First-principles data

At the GGA-PBEsol level, La$_{5}$AgS$_{8}$ (F-43m, #216) shows a cell volume per atom of 29.1 Å³ per atom.